DFT results

Ta4VN5 (P-6m2), neutral B in an interstitial position (B_i), relative to the pure elements, supercell of 40 atoms; DFT-PBEsol; energy of formation: 4.0 eV